First-principles data

crystal & symmetry & theory & intrinsic ferroelectric switching field Esw [MV/cm] \\
\hline
alpha-molybdic anhydride & Pnma, orthorhombic & a symmetry test for polarity (on r²SCAN+U's structure) & 0 \\